First-principles data

According to r2SCAN, O at the Σ5 (001) twist grain boundary in fcc Ir (one solute atom per 0.74 nm²) (remark: not checked against measurements) has a free surface segregation energy E_seg (bulk Ir substitutional reference, as-cleaved solute site, exothermic negative) of -3.39 eV.
At the r2SCAN level, interfacial F in the Ir(111)/Ta-TaN(0001) coincidence interface (Ta-terminated TaN, WC structure type) (Γ = 1/1.02 atoms/nm², 16:13 interface supercell, twisted by 13.9°, TaN lattice strained 2.7% and 2.7%) (remark: not checked against measurements; an idealized interface, with no sites tried inside the TaN; the host has moments that may be an artifact; the conductor would break within itself first) shows a solute free-surface segregation energy, TaN fracture surface vs bulk Ir substitutional site (negative if favourable) of -7.06 eV.
According to r2SCAN+rVV10, S at the coincidence interface of Ir(111) with two sheets of graphene (one solute atom per 0.83 nm², matched at 13:16 surface cells, rotated by 13.9°, graphene strained by -0.5% and -0.5%) (remark: not checked against measurements; an idealized interface, with no sites tried inside the graphene) has a free-surface segregation energy from a substitutional site in bulk Ir (negative if bound) (solute on the graphene fracture surface) of 0.08 eV.